Simulation summary

clean a-InGaZnO4 slab, surface O atom (bonded to Ga, Zn and In, and to Al of the adsorbate; 1.7 Å below the adsorbate-free surface's top heavy atom) beside intact adsorbed AlCl3, adsorbate coverage of 0.86 per nm² / r2SCAN on r2SCAN+rVV10 geometries (remark: one small patch, and a learned potential made the glass) / ground-state q_Bader(O): -1.42 e / final-state Bader charge of O, including the core-hole charge: -0.87 e
amorphous SiO2 surface with an OH density of 4.1 nm⁻², reaction O-H* + Si2Cl6 → O-Si(SiCl3)Cl2* + HCl at a full inhibitor layer of (dimethylamino)trimethylsilane (bound by SiMe3(NMe2) + H* → SiC3H9* + C2H7N; 2.8 per nm²), less one molecule per cell,, A = 1.45 nm², P = 10 Pa / transition-state theory on rev-vdW-DF2//r2SCAN+rVV10 (remark: not checked against measurements; one patch of a glass that a learned potential made; the slab has a lower form; with estimated vibrations) / Arrhenius activation energy at 400 °C, relative to the adsorbed state: 1.14 eV / lg(k/s⁻¹) for the reaction starting from the adsorbed state, 400 °C: 3.2 / log10 of the reverse rate constant in s⁻¹ at 400 °C: 5.2 / log10 of the reaction probability at 400 °C: -11.0
detachment of CH2CHCHCH from surface-bound Ru(CH2CHCHCH), with both CH2CHCHCH and Ru staying adsorbed, on Ru(10-15) / harmonic transition-state theory on RPBE//rev-vdW-DF2 / lg(k_fwd/s⁻¹) at 200 °C: 6.3 / lg(k_fwd/s⁻¹) at 300 °C: 7.4 / lg(k_fwd/s⁻¹) at 400 °C: 8.2 / common logarithm of the rate constant of the back reaction in s⁻¹ per site, at 300 °C and unit coverages: 12.6
Mo (Im-3m), r2SCAN structure / r2SCAN + spin-orbit coupling + Boltzmann transport with a constant relaxation time (remark: the same calculation in r2SCAN missed its lab check on Hall coefficients for a constant mean free path; the mean Hall coefficient's sign depends on the scattering that is assumed) / low-field ordinary Hall constant at 295 K (positive if hole-like): 0.976 ×10⁻¹⁰ m³/C